Computed values

* monoclinic AgSn₃Sr₂ (No. 8): DFT-PBEsol phonon-limited resistivity at 300 K 142.7 μΩ cm